SrBaNI [P-3m1, no. 164] / vdW-DF-cx (remark: doubtful) / orientationally averaged effective hole mass (harmonic average): 3.734 m₀